Relaxed structures from a DFT study of interstitial Na at the Te core of the 30° Shockley partial in CdTe (F-43m)

They can include metastable forms and reference structures, such as a clean host or a free molecule. Learned potentials proposed many of the starting structures, and made any amorphous part.

The defect in the dipole's cell (Cd288NaTe288, charge +2, net moment 1 μB), relaxed in r2SCAN:
577
Lattice="24.8616 -22.7179 1.0841 23.4425 22.7179 -1.3517 0 0 18.5481" pbc="T T T"
Cd 33.173 11.858 -0.655
Cd 17.094 11.759 -0.569
Te 17.128 14.616 -0.558
Te 27.875 7.081 -0.46
Cd 22.491 7.998 -0.462
Cd 30.533 8.053 -0.529
Te 22.477 10.839 -0.496
Te 30.514 10.881 -0.548
Cd 25.154 11.794 -0.491
Te 25.178 14.634 -0.462
Cd 19.822 15.547 -0.474
Cd 27.853 15.602 -0.5
Cd 27.946 4.25 -0.368
Te 19.889 18.396 -0.388
Te 27.911 18.44 -0.414
Cd 22.583 19.359 -0.365
Te 22.857 -0.492 -0.089
Te 30.882 -0.503 -0.126
Cd 17.524 0.458 -0.093
Cd 25.515 0.463 -0.124
Cd 33.494 0.519 -0.129
Te 28.435 -4.265 0.082
Cd 23.038 -3.324 0.102
Cd 31.11 -3.34 0.108
Te 20.372 -4.262 0.211
Te 36.629 -4.207 0.198
Cd 20.439 -7.095 0.283
Cd 36.605 -7.089 0.307
Te 17.772 -8.043 0.449
Cd 15.065 -3.301 0.467
Cd 12.412 -7.115 0.624
Cd 39.34 -3.389 0.605
Te 9.733 -8.036 0.749
Te 12.412 -4.291 0.726
Cd 12.454 0.465 0.763
Cd 7.141 -3.301 0.863
Te 39.6 -0.512 0.913
Te 47.6 -0.515 0.866
Cd 44.95 0.45 0.924
Te 7.295 -0.459 1.009
Cd 4.634 0.493 1.088
Te 4.861 3.326 1.304
Cd 7.553 4.279 1.307
Cd 39.952 4.372 1.328
Te 13.027 3.245 1.413
Te 7.639 7.121 1.409
Te 39.926 7.175 1.418
Cd 10.334 8.038 1.475
Cd 37.242 0.758 1.563
Te 37.25 3.513 1.636
Cd 34.531 8.127 1.633
Cd 13.066 11.802 1.613
Cd 15.763 4.206 1.655
Te 15.732 7.038 1.692
Te 34.529 10.942 1.655
Te 31.893 7.116 1.786
Cd 18.435 7.963 1.799
Te 18.438 10.816 1.758
Te 26.501 10.857 1.827
Cd 21.123 11.762 1.821
Cd 29.17 11.826 1.776
Te 21.159 14.61 1.844
Te 29.189 14.661 1.812
Te 21.25 3.277 1.902
Cd 31.929 4.294 1.865
Te 23.847 7.065 1.865
Cd 26.519 8.022 1.857
Cd 23.842 15.569 1.861
Te 23.911 18.411 1.946
Cd 26.592 19.39 1.916
Te 29.3 3.294 1.959
Cd 23.926 4.229 1.956
Te 26.875 -0.496 2.197
Te 34.878 -0.5 2.198
Cd 21.495 0.457 2.212
Cd 29.523 0.471 2.174
Te 18.823 -0.488 2.303
Cd 24.393 -18.457 2.444
Te 24.393 -4.266 2.423
Te 32.503 -4.254 2.438
Cd 27.062 -3.329 2.388
Te 21.715 -19.44 2.522
Te 24.47 -15.623 2.536
Cd 27.147 -14.66 2.493
Te 27.179 -11.821 2.529
Cd 29.858 -10.877 2.524
Te 29.858 -8.032 2.495
Cd 24.465 -7.102 2.511
Cd 32.539 -7.11 2.532
Cd 35.195 -3.367 2.48
Cd 19.015 -3.328 2.523
Cd 19.174 -14.631 2.643
Te 35.235 -11.828 2.58
Cd 21.828 -10.871 2.596
Te 21.793 -8.04 2.593
Te 37.95 -8.048 2.642
Te 19.151 -11.812 2.71
Cd 40.651 -7.159 2.842
Cd 16.42 -7.087 2.768
Te 16.36 -4.257 2.793
Na 15.04 0.566 2.766
Cd 13.771 -10.859 2.867
Te 13.752 -8.038 2.936
Te 40.706 -4.295 2.923
Cd 43.421 -3.378 3.016
Cd 8.415 -7.081 3.08
Cd 11.135 -3.306 3.069
Te 8.456 -4.248 3.174
Te 11.325 -0.454 3.209
Te 43.599 -0.531 3.231
Cd 40.99 0.506 3.237
Cd 8.654 0.51 3.32
Te 3.3 -0.485 3.395
Cd 0.64 0.467 3.453
Te 8.91 3.336 3.622
Te 41.183 3.309 3.629
Cd 11.618 4.255 3.689
Cd 38.587 8.111 3.749
Te 11.678 7.097 3.802
Te 35.898 7.213 3.94
Te 14.405 10.838 3.946
Te 17.147 3.195 4.049
Cd 35.853 4.417 3.967
Cd 14.381 7.979 4.016
Cd 33.175 11.863 3.983
Te 19.79 7.027 4.131
Cd 30.533 8.055 4.107
Te 22.47 10.825 4.141
Te 30.515 10.884 4.089
Cd 17.096 11.762 4.073
Cd 25.147 11.788 4.146
Te 17.13 14.618 4.08
Cd 27.851 15.6 4.137
Te 33.282 3.322 4.189
Cd 19.849 4.184 4.192
Te 27.876 7.082 4.176
Cd 22.474 7.981 4.177
Te 25.178 14.629 4.175
Cd 19.824 15.548 4.163
Te 19.89 18.397 4.248
Te 27.915 18.439 4.225
Te 25.291 3.287 4.286
Cd 27.947 4.251 4.27
Cd 22.584 19.361 4.269
Te 22.865 -0.495 4.53
Te 30.883 -0.504 4.501
Cd 25.522 0.461 4.498
Cd 33.494 0.519 4.502
Cd 28.393 -18.445 4.714
Te 28.434 -4.265 4.712
Cd 23.035 -3.328 4.736
Cd 31.109 -3.341 4.742
Cd 17.676 0.42 4.746
Te 25.709 -19.417 4.754
Cd 20.428 -18.454 4.847
Te 28.48 -15.605 4.806
Cd 31.164 -14.653 4.813
Te 31.208 -11.807 4.844
Cd 25.836 -10.882 4.848
Te 25.819 -8.044 4.826
Cd 28.493 -7.107 4.808
Te 20.371 -4.271 4.838
Te 36.628 -4.206 4.835
Te 20.474 -15.628 4.945
Cd 23.151 -14.664 4.86
Te 23.16 -11.831 4.905
Cd 33.896 -10.876 4.895
Te 33.915 -8.018 4.86
Cd 20.441 -7.104 4.912
Cd 36.604 -7.088 4.945
Cd 17.804 -10.869 5.031
Te 17.771 -8.045 5.067
Te 15.121 -11.791 5.172
Cd 39.339 -3.388 5.242
Cd 15.075 -3.303 5.155
Cd 12.419 -7.108 5.273
Te 9.739 -8.031 5.391
Te 12.423 -4.282 5.374
Cd 7.144 -3.296 5.51
Te 39.599 -0.511 5.548
Te 47.601 -0.513 5.492
Te 7.307 -0.455 5.628
Cd 12.597 0.519 5.609
Cd 44.951 0.454 5.556
Te 15.178 -0.563 5.655
Cd 4.642 0.493 5.71
Te 4.865 3.326 5.944
Cd 7.56 4.275 5.948
Te 12.968 3.321 6.028
Cd 39.951 4.367 5.964
Te 7.639 7.118 6.046
Te 39.926 7.169 6.052
Cd 10.332 8.04 6.123
Cd 37.239 0.755 6.197
Te 37.249 3.509 6.271
Cd 15.721 4.103 6.331
Te 15.733 6.978 6.328
Cd 34.531 8.122 6.269
Te 34.527 10.935 6.291
Cd 13.066 11.806 6.255
Te 31.892 7.114 6.421
Cd 18.414 7.947 6.443
Te 18.435 10.802 6.395
Cd 29.167 11.824 6.412
Te 21.247 3.274 6.54
Cd 31.931 4.293 6.501
Te 23.845 7.067 6.502
Cd 26.518 8.022 6.492
Te 26.498 10.857 6.463
Cd 21.118 11.755 6.457
Te 21.157 14.604 6.48
Te 29.183 14.657 6.45
Cd 23.838 15.566 6.496
Cd 26.586 19.39 6.55
Te 29.304 3.293 6.594
Cd 23.92 4.233 6.589
Te 23.907 18.409 6.581
Te 26.887 -0.495 6.821
Te 34.874 -0.501 6.832
Cd 29.533 0.47 6.804
Cd 21.623 0.47 6.887
Te 24.401 -4.271 7.049
Cd 27.068 -3.328 7.021
Te 18.997 -0.535 7.045
Cd 24.394 -18.456 7.078
Cd 27.147 -14.66 7.127
Te 29.855 -8.032 7.131
Cd 24.468 -7.107 7.143
Te 32.501 -4.254 7.074
Cd 35.193 -3.368 7.117
Te 21.715 -19.437 7.157
Te 24.468 -15.622 7.171
Te 27.176 -11.82 7.165
Te 35.234 -11.825 7.222
Cd 21.83 -10.879 7.228
Cd 29.856 -10.878 7.161
Te 21.798 -8.05 7.219
Cd 32.537 -7.112 7.17
Cd 19.043 -3.378 7.186
Cd 19.177 -14.647 7.271
Te 19.156 -11.83 7.326
Te 37.949 -8.045 7.28
Cd 16.445 -7.151 7.423
Cd 13.77 -10.871 7.505
Cd 40.65 -7.158 7.48
Te 16.403 -4.338 7.453
Te 13.758 -8.053 7.577
Te 40.706 -4.294 7.56
Cd 8.409 -7.085 7.72
Cd 43.42 -3.377 7.651
Cd 11.138 -3.312 7.721
Te 8.455 -4.254 7.817
Te 11.241 -0.47 7.883
Te 43.599 -0.529 7.863
Cd 40.989 0.505 7.873
Te 3.292 -0.484 8.013
Cd 8.598 0.511 7.977
Cd 0.634 0.469 8.081
Te 8.897 3.335 8.271
Te 41.182 3.308 8.266
Cd 11.609 4.254 8.357
Te 11.676 7.097 8.449
Cd 38.584 8.096 8.386
Cd 35.853 4.409 8.604
Te 35.895 7.205 8.577
Cd 14.389 7.961 8.635
Te 14.406 10.826 8.58
Cd 33.171 11.852 8.619
Te 17.152 3.2 8.691
Cd 30.535 8.053 8.743
Te 30.511 10.88 8.726
Cd 17.093 11.758 8.707
Te 17.128 14.615 8.715
Te 33.281 3.318 8.826
Cd 19.838 4.172 8.84
Te 19.791 7.021 8.765
Te 27.877 7.085 8.811
Cd 22.471 7.981 8.816
Te 22.468 10.824 8.778
Cd 25.145 11.785 8.783
Te 25.171 14.626 8.812
Cd 19.821 15.546 8.798
Cd 27.845 15.597 8.774
Te 25.298 3.291 8.916
Cd 27.952 4.256 8.903
Te 19.886 18.395 8.884
Te 27.901 18.435 8.861
Cd 22.579 19.361 8.904
Te 30.881 -0.504 9.141
Cd 25.592 0.472 9.15
Cd 33.493 0.515 9.14
Te 22.954 -0.504 9.194
Cd 28.39 -18.443 9.35
Te 28.433 -4.264 9.349
Cd 17.476 0.414 9.252
Te 25.706 -19.416 9.391
Te 28.479 -15.603 9.442
Cd 31.163 -14.653 9.45
Cd 28.491 -7.107 9.445
Cd 23.064 -3.338 9.373
Cd 31.109 -3.341 9.379
Cd 20.427 -18.454 9.483
Cd 23.148 -14.665 9.496
Te 23.157 -11.831 9.544
Te 31.206 -11.807 9.481
Cd 25.833 -10.881 9.485
Cd 33.895 -10.877 9.538
Te 25.816 -8.043 9.464
Te 33.913 -8.018 9.498
Te 20.414 -4.304 9.489
Te 36.627 -4.205 9.472
Te 20.471 -15.627 9.583
Cd 20.464 -7.131 9.556
Cd 36.602 -7.087 9.584
Cd 17.818 -10.935 9.664
Te 17.811 -8.119 9.697
Te 15.12 -11.809 9.808
Cd 15.105 -3.445 9.814
Cd 12.413 -7.131 9.912
Cd 39.338 -3.388 9.879
Te 9.731 -8.044 10.027
Te 12.415 -4.311 10.021
Cd 7.131 -3.303 10.146
Te 47.595 -0.513 10.122
Te 39.601 -0.511 10.187
Cd 12.519 0.492 10.235
Cd 44.946 0.455 10.191
Te 15.083 -0.671 10.3
Te 7.245 -0.461 10.268
Cd 4.594 0.5 10.346
Te 4.853 3.329 10.584
Cd 7.548 4.281 10.591
Cd 39.951 4.363 10.602
Te 12.985 3.283 10.666
Te 7.637 7.122 10.685
Te 39.925 7.165 10.692
Cd 37.24 0.752 10.838
Cd 10.335 8.034 10.772
Te 37.248 3.507 10.91
Cd 34.53 8.114 10.906
Te 34.523 10.926 10.928
Cd 13.067 11.8 10.886
Cd 15.737 4.099 10.972
Te 15.732 6.975 10.963
Te 18.432 10.802 11.03
Cd 29.167 11.821 11.049
Cd 31.932 4.29 11.138
Te 23.849 7.068 11.137
Te 31.89 7.111 11.059
Cd 18.413 7.946 11.071
Cd 26.52 8.022 11.129
Te 26.497 10.857 11.1
Cd 21.115 11.754 11.093
Te 21.153 14.603 11.116
Te 29.178 14.654 11.086
Cd 23.833 15.565 11.132
Te 21.262 3.274 11.173
Te 29.304 3.293 11.23
Cd 23.929 4.233 11.222
Te 23.897 18.408 11.217
Cd 26.575 19.388 11.186
Te 18.984 -0.527 11.541
Te 26.905 -0.495 11.487
Te 34.873 -0.501 11.472
Cd 21.604 0.46 11.487
Cd 29.548 0.472 11.454
Cd 24.39 -18.454 11.715
Te 24.411 -4.273 11.701
Te 32.499 -4.254 11.712
Cd 27.076 -3.33 11.664
Te 21.711 -19.436 11.795
Te 24.465 -15.619 11.809
Cd 27.145 -14.658 11.763
Te 27.174 -11.818 11.803
Cd 29.854 -10.877 11.798
Te 29.853 -8.031 11.769
Cd 24.473 -7.108 11.788
Cd 32.535 -7.111 11.808
Cd 35.192 -3.368 11.755
Cd 19.058 -3.349 11.801
Cd 19.178 -14.655 11.917
Te 35.235 -11.83 11.863
Cd 21.83 -10.886 11.873
Te 21.805 -8.057 11.875
Te 37.95 -8.049 11.915
Te 19.158 -11.839 11.985
Cd 16.471 -7.253 12.038
Cd 13.767 -10.89 12.141
Cd 40.649 -7.159 12.115
Te 16.472 -4.452 12.068
Te 13.761 -8.074 12.21
Te 40.705 -4.295 12.196
Cd 43.42 -3.377 12.289
Cd 11.12 -3.291 12.348
Cd 8.404 -7.092 12.354
Te 8.446 -4.263 12.448
Te 11.156 -0.46 12.522
Te 43.603 -0.53 12.503
Cd 40.992 0.504 12.513
Cd 8.531 0.522 12.604
Te 3.264 -0.486 12.653
Cd 0.61 0.47 12.72
Te 8.895 3.338 12.909
Te 41.182 3.307 12.906
Cd 11.628 4.211 12.99
Cd 38.585 8.097 13.025
Te 11.68 7.065 13.09
Cd 35.853 4.41 13.243
Te 35.895 7.206 13.216
Te 14.404 10.825 13.215
Te 17.193 3.223 13.33
Cd 14.384 7.96 13.263
Cd 17.092 11.758 13.341
Cd 33.173 11.852 13.256
Te 19.802 7.045 13.398
Te 27.877 7.083 13.449
Cd 22.483 7.991 13.45
Cd 30.535 8.052 13.381
Te 22.472 10.833 13.415
Te 30.512 10.879 13.362
Cd 25.148 11.789 13.42
Te 17.128 14.615 13.352
Te 25.169 14.628 13.448
Cd 19.821 15.546 13.435
Cd 27.842 15.595 13.41
Te 33.281 3.319 13.466
Cd 19.866 4.203 13.466
Cd 27.952 4.253 13.541
Te 19.886 18.396 13.522
Te 27.892 18.432 13.496
Cd 22.579 19.361 13.544
Te 25.298 3.291 13.554
Te 15.041 -0.689 13.729
Te 22.911 -0.497 13.827
Te 30.886 -0.503 13.79
Cd 17.614 0.432 13.823
Cd 25.557 0.469 13.79
Cd 33.498 0.516 13.785
Te 25.699 -19.416 14.028
Cd 28.381 -18.438 13.989
Te 28.435 -4.264 13.994
Cd 23.061 -3.329 14.016
Cd 31.111 -3.341 14.02
Cd 20.427 -18.455 14.125
Te 28.475 -15.6 14.079
Cd 23.148 -14.665 14.138
Cd 31.161 -14.651 14.087
Te 31.206 -11.805 14.118
Cd 25.833 -10.882 14.125
Te 25.818 -8.043 14.11
Te 33.914 -8.02 14.135
Cd 28.492 -7.107 14.086
Te 20.407 -4.287 14.122
Te 36.627 -4.206 14.108
Te 20.471 -15.628 14.231
Te 23.157 -11.832 14.19
Cd 33.895 -10.879 14.176
Cd 20.456 -7.115 14.194
Cd 36.603 -7.089 14.218
Cd 17.818 -10.927 14.322
Te 15.122 -11.807 14.449
Te 17.808 -8.111 14.369
Cd 15.113 -3.429 14.352
Cd 12.416 -7.126 14.536
Cd 39.338 -3.389 14.516
Te 12.424 -4.306 14.633
Te 9.735 -8.044 14.66
Cd 7.121 -3.309 14.772
Te 39.602 -0.512 14.825
Te 47.6 -0.513 14.774
Cd 12.68 0.452 14.808
Cd 44.95 0.451 14.834
Te 7.197 -0.467 14.896
Cd 4.555 0.505 14.986
Te 4.851 3.331 15.22
Cd 7.548 4.283 15.223
Cd 39.952 4.368 15.241
Te 13.033 3.249 15.304
Te 7.636 7.123 15.323
Te 39.926 7.17 15.332
Cd 10.339 8.022 15.403
Cd 37.244 0.756 15.479
Te 37.25 3.511 15.549
Cd 34.531 8.122 15.544
Cd 13.065 11.801 15.519
Cd 15.765 4.121 15.596
Te 15.738 6.991 15.595
Te 34.528 10.935 15.566
Te 31.892 7.114 15.698
Cd 18.42 7.958 15.704
Te 18.435 10.812 15.667
Te 26.499 10.856 15.737
Cd 21.119 11.76 15.731
Cd 29.168 11.82 15.686
Te 29.178 14.653 15.721
Te 21.26 3.282 15.809
Cd 31.93 4.292 15.776
Te 23.851 7.068 15.773
Cd 26.522 8.021 15.766
Te 21.156 14.608 15.754
Cd 23.838 15.568 15.772
Cd 26.582 19.39 15.827
Te 29.301 3.294 15.87
Cd 23.931 4.231 15.86
Te 23.903 18.41 15.857
Te 26.882 -0.494 16.126
Te 34.879 -0.5 16.114
Cd 21.543 0.463 16.113
Cd 29.529 0.472 16.092
Te 18.9 -0.511 16.182
Te 24.402 -4.267 16.344
Cd 27.07 -3.327 16.304
Te 21.711 -19.439 16.435
Cd 24.388 -18.455 16.355
Te 24.467 -15.621 16.449
Cd 27.145 -14.659 16.403
Te 27.176 -11.82 16.441
Cd 29.855 -10.877 16.435
Te 29.856 -8.031 16.408
Cd 24.468 -7.103 16.428
Cd 32.537 -7.109 16.444
Te 32.502 -4.252 16.351
Cd 35.195 -3.368 16.392
Cd 19.034 -3.345 16.419
Te 35.237 -11.84 16.498
Cd 21.828 -10.872 16.513
Te 21.796 -8.043 16.517
Cd 19.177 -14.645 16.562
Te 19.157 -11.827 16.641
Te 37.949 -8.049 16.551
Cd 16.443 -7.141 16.665
Te 16.403 -4.326 16.689
Cd 13.77 -10.871 16.776
Te 13.759 -8.052 16.845
Cd 40.65 -7.161 16.752
Te 40.706 -4.296 16.833
Cd 43.42 -3.379 16.927
Cd 8.403 -7.096 16.985
Cd 11.12 -3.332 16.968
Te 11.141 -0.483 17.01
Te 8.438 -4.266 17.076
Te 43.602 -0.531 17.142
Cd 8.514 0.529 17.195
Cd 40.992 0.505 17.151
Te 3.285 -0.485 17.32
Cd 0.627 0.466 17.371
Te 8.907 3.334 17.538
Te 41.183 3.308 17.543
Cd 11.646 4.197 17.6
Te 11.684 7.05 17.724
Cd 38.587 8.112 17.662
Cd 35.853 4.417 17.88
Te 35.898 7.214 17.853
Cd 14.379 7.972 17.887
Te 14.403 10.833 17.851
Te 17.201 3.261 17.971
Te 19.807 7.058 18.035
Te 33.281 3.322 18.102
Cd 19.883 4.22 18.104
Te 25.289 3.288 18.196
Te 14.934 -0.586 18.409
Cd 28.383 -18.441 18.627
Te 25.702 -19.418 18.666
Te 28.477 -15.603 18.717
Cd 31.16 -14.651 18.725
Te 25.819 -8.043 18.745
Cd 28.494 -7.107 18.722
Cd 20.428 -18.454 18.763
Cd 23.15 -14.663 18.775
Te 23.16 -11.83 18.824
Te 31.207 -11.806 18.755
Cd 25.836 -10.881 18.763
Cd 33.895 -10.875 18.804
Te 33.916 -8.018 18.77
Te 20.474 -15.628 18.869
Cd 17.804 -10.867 18.956
Te 15.121 -11.791 19.086
